Calculated properties

Compound	Symmetry	Case	Functional	Remark	Result
amorphous oxide of In and Ga in the atomic ratio 1:1	-	Ga atom (bonded to 3 O and 1 H; to 4 O without the defect; 1.76 Å from the defect) at an O vacancy holding one H (charge +1; as H on metal; the missing O was bonded to 1 In and 2 Ga; nearest metals Ga at 1.9 Å, Ga at 1.9 Å, In at 2.4 Å, In at 3.4 Å and Ga at 3.5 Å)	r2SCAN	such values missed their lab check; a learned potential made the glass	⁷¹Ga quadrupole coupling C_Q (eQV_zz/h) 29.7 MHz; EFG asymmetry parameter η 0.55
individual V atom on a free-standing 1H-MoSe2 membrane with a single-atom Mo vacancy	-	where it lands	r2SCAN+rVV10	-	V Bader charge 1.18 e; atomic moment of vanadium by Hirshfeld analysis 2.47 Bohr magnetons; N↑ − N↓ 1 Bohr magnetons; shortest V-Se distance 2.34 Å
Si(100)-(2×1), with one H on each dimer atom	-	band of the antisymmetric Mo-Cl stretch of Cl bonded to Mo (mixed with the motion of the slab's own bonds; 2 modes per cell) at the reacting site after the step Si-H* + MoOCl4 → Si-MoOCl3* + HCl, 1.2 nm² cell	PBEsol	the product may have lower forms; less sure, as it couples to atoms that were held	harmonic band position averaged over modes with intensities as weights 376 cm⁻¹
β-Si3N4(0001) surface with 6.0 NH2/nm² and 6.0 NH/nm²	-	reaction N-H* + YCp3 → N-Y(C5H5)2* + CpH (first ligand exchange), 1.50 nm² cell	transition-state theory on r2SCAN+rVV10	this method missed its lab check on barriers	log_10 k(100 °C) for barrier crossing by the adsorbed reactant (k in s⁻¹) -9.2; log_10 k(200 °C) for barrier crossing by the adsorbed reactant (k in s⁻¹) -4.6; log_10 k(300 °C) for barrier crossing by the adsorbed reactant (k in s⁻¹) -1.6; log_10 k(400 °C) for barrier crossing by the adsorbed reactant (k in s⁻¹) 0.5
h-BN	P63/mmc	Be on B's site next to Be on B's site, at the measured lattice, charge -1, spin 1/2, about C2 symmetry, nucleus: B with 3 N at 1.41 to 1.47 Å, 2.86 Å from the atom with the most spin, mean of 2 alike	HSE06	in a test radical the isotropic part was over 25% off the all-electron value	a_iso(¹¹B) -2.99 MHz; dipolar hyperfine coupling T of ¹¹B (A∥ = a_iso + 2T) 0.57 MHz
rutile-phase SnO2(110), clean	-	band of the antisymmetric Sn-O stretch of O bonded to Mo and three Sn (mixed with the Sn-O stretch of O bonded to Mo and Sn; the lower in wavenumber of 2 such; one mode per cell) at the reacting site after the step MoO2Cl2 → MoO2Cl* + Cl*, 1.3 nm² cell	PBEsol	such values missed their lab check in r2SCAN+rVV10; the product may have lower forms	harm. freq. 514 cm⁻¹
indium-doped diamond (Fd-3m, 3.12% of C sites substituted, 5.5×10²¹ cm⁻³)	-	periodic array of neutral dopants, at the undoped r2SCAN lattice	r2SCAN	-	⟨Δa/a⟩ expected on full cell relaxation 3.086 %; fractional lattice constant change divided by dopant number density 5.57 Å^3
ZB GaAs	-	substitutional Sn impurity at the Ga site next to a substitutional N impurity at the As site, charge 0, C3v symmetry, local vibrational mode: the highest of 2, 2-fold degenerate	r2SCAN	-	kinetic energy distribution (KED) fraction for the N atom in the defect 0.92; squared amplitude of the normalized mass-weighted eigenvector on a Ga atom 2.03 Å from the defect N, largest of 3 such values 0.02; 2nd highest kinetic energy distribution (KED) fraction among the 3 gallium atoms 2.03 Å from the defect's nitrogen 0.02; kinetic energy fraction of the mode localised on the 3rd largest contributor of the 3 Ga neighbours at 2.03 Å from the defect N 0.02
decomposition of adsorbed CH3NH to adsorbed CH3N and adsorbed H on silicon-terminated HfSi(210) (indexed with b < c < a)	-	-	rev-vdW-DF2	not checked against measurements	reaction energy relative to isolated adsorbed species, without coadsorbate interactions -0.64 eV
amorphous oxide of In and Zn in the atomic ratio 1:2	-	hydroxyl's H at interstitial H (charge +1)	r2SCAN	such values missed their lab check, which had only other elements; a learned potential made the glass; some sites aren't minima in HSE06; some sites include a lasting rearrangement of the glass	site-averaged ²H NMR quadrupolar coupling magnitude C_Q (9 sites whose oxygen is bonded to 1 indium and 2 zinc neighbours) 0.257 MHz; size of the quadrupole coupling C_Q of ²H, mean over the 6 sites where its O is bonded to 3 Zn 0.183 MHz
N_O defect in a-Ga-Zn-O (Ga/Zn = 1/2)	-	at an O site originally bonded to Ga at 1.86 Å, Ga at 1.88 Å, Zn at 1.96 Å	DD-PBE0	a learned potential made the glass; not checked against measurements, and a related check on crystals missed; a single hole may be bound too weakly; one site in one model	U_eff 0.49 eV
NbAl3	#139	D022 structure, in shear on (110) along [1-11], other stresses relaxed	RPBE	the same calculation in r2SCAN missed its lab check	τ_ideal (true shear stress, first peak) 13.8 GPa
monoclinic HfO2	P21/c	Ba on Hf's site next to interstitial H, net spin 1 μB at charge 0 and 0 μB at charge -1, in a metastable form at charge -1	r2SCAN + one-dimensional multiphonon theory with HSE06 coupling	one charge is never the lowest (negative U); the host also self-traps holes; from an extrapolated curve; near or past the s-wave limit, so it only shows fast capture; such values missed their lab check badly, and real capture can be far faster	direct multiphonon-emission cross section for valence-band hole capture at 300 K, q = -1 2.6e-14 cm²
aqueous cleavage of the Si-O bond of Si(OH)F2-OH by HF2⁻ with NH4⁺	-	3 further explicit waters, etchant at 1 mol/L, its parts already together, associative path	ωB97M-V/SMD//B3LYP-D4	this method missed its lab check	electronic complexation energy (reactant complex minus separated reactants) -50.0 kJ/mol; electronic energy ΔE of transition state 1 (hydrogen transfer and Si–F bond formation) referenced to the free reactants -37.0 kJ/mol; electronic energy of intermediate 1 (adduct) referenced to the infinitely separated reactants -70.8 kJ/mol; electronic energy ΔE of the second TS (transfer of H) measured from the separated reactants -55.3 kJ/mol; ΔE_elec of INT2 (adduct) vs. separated reactants -56.5 kJ/mol; electronic energy of TS3 (Si-O bond cleavage) relative to the separated reactants -35.5 kJ/mol
hydroxylated wurtzite ZnO(0001) (5.6 nm⁻² bridging OH)	-	etch step *Zn + *OH + HF(g) + HF(g) → *Zn-F + HF(g) + H2O(g) (HF turning OH into H2O, with a second HF as the proton's relay), 1.08 nm² cell	r2SCAN+rVV10	not checked against measurements; a higher saddle may lie on the way; the polar slab has an unscreened field; the saddle covers only a later part of the step	activation energy relative to the start of the reaction path 0.16 eV; transition-state energy relative to the separated reactants -2.56 eV; overall reaction barrier, taken as the greatest climb from any state to a later one on the energy profile including desorption 2.30 eV
bare rutile GeO2(110) slab	-	etch step COF2(g) → COF (on 1 O) + F (on 1 Ge) (COF2 breaking its C-F bond), 1.07 nm² cell	HSE06-D3(BJ)//r2SCAN+rVV10	sensitive to the slab's thickness	computed electronic gap of the starting thin slab model, counting surface states 3.49 eV; HOMO level of the slab before the etch step (E_vac = 0) -9.17 eV; lowest unoccupied orbital energy of the initial slab on the absolute vacuum scale -5.68 eV; computed thin-slab bandgap (transition state, surface states included) 3.53 eV; computed thin-slab energy gap with the products still on the surface, taking surface states into account 3.53 eV
wurtzite AlN	P63mc	B on Al's site next to interstitial N, charge +2, spin 1/2, about Cs symmetry, nucleus: B with 3 N at 1.45 to 1.47 Å, part of the defect, 1.45 Å from the atom with the most spin	HSE06	in a test radical the isotropic part was over 25% off the all-electron value	a_iso(¹¹B) -21.3 MHz; dipolar hyperfine coupling T of ¹¹B (A∥ = a_iso + 2T) 2.41 MHz
diamond(100)-(2×1), with one H on each dimer atom	-	etch step (*C)2(*CH)CH + NF2(g) → (*C)2(*CH)C• + NHF2(g) (NF2• taking H), 1.01 nm² cell	r2SCAN+rVV10	-	zero-point contribution to the activation barrier measured from the adsorbed reactant -0.08 eV; ΔZPE (separated reactants → TS) -0.07 eV; zero-point energy correction to the adsorption energy prior to reaction 0.01 eV; zero-point contribution to ΔE_rxn from separated reactants to separated products 0.03 eV
splitting of the SiH2-Si bond by HF at a (100)-type edge atom of a water-solvated ten-atom silicon cage with dangling bonds saturated by hydrogen	-	3 further explicit waters, etchant at 1 mol/L, associative path	ωB97M-V/C-PCM//B3LYP-D4	this method missed its lab check; rough, as its top isn't a saddle	largest free energy barrier at 25 °C measured from the reactants or any preceding minimum 116.4 kJ/mol; log10 of the pseudo-first-order Eyring rate constant per bond in s⁻¹ at 25 °C and 1 mol/L etchant -7.6
bare monoclinic WO3(001)	-	etch step SF4(g) → F (on 1 W) + SF3 (on 1 O) (SF4 breaking its S-F bond), 1.08 nm² cell	rev-vdW-DF2//r2SCAN+rVV10	not checked against measurements	adsorption energy before reaction (negative if bound) -0.76 eV; ΔE from the separated reactants to the product -0.16 eV
an As vacancy with added F near the interface of pseudomorphic In0.5Ga0.5As on InP(001)	-	0.8 Å into the In0.5Ga0.5As from interface 1	TASK	one site in one model; its depth differs with its charge; the same calculation in HSE06 missed its lab check	thermodynamic charge transition level ε(+2/0) referenced to the In0.5Ga0.5As valence band maximum 0.12 eV
non-crystalline In2O3	-	O atom (bonded to 4 In; 2.93 Å from the defect) at two interstitial H from a split H2 (charge 0; as one H on metal and a hydroxyl; the metals nearest to either H are In at 1.9 Å, In at 2.1 Å, In at 2.6 Å, In at 2.6 Å and In at 3.1 Å)	LAK on r2SCAN geometries	such values missed their lab check; a learned potential made the glass; includes a lasting rearrangement of the glass	¹⁷O quadrupole coupling C_Q (eQV_zz/h) 2.73 MHz
CH2CHCCH adsorbed on the (131) surface of C54-phase TiSi2 with mixed Si/Ti termination (lattice parameters a < b < c)	-	-	rev-vdW-DF2	this method missed its lab check on binding energies	free energy of adsorption with harmonic vibrational contributions at 200 °C and 10 Pa -2.10 eV; free energy of adsorption with harmonic vibrational contributions at 300 °C and 10 Pa -1.80 eV; free energy of adsorption with harmonic vibrational contributions at 400 °C and 10 Pa -1.50 eV
reaction [Ce(H2O)8]³⁺ + C6H8N3O2⁻ ⇌ [Ce(C6H8N3O2)(H2O)7]²⁺ + H2O in aqueous solution	-	ligand, in any protonation state: L-histidinate	ωB97M-V/C-PCM//B3LYP-D4 with no outer waters	the same calculation in ωB97M-V/SMD missed its lab check	log10 of the complex formation constant at 25 °C 19.9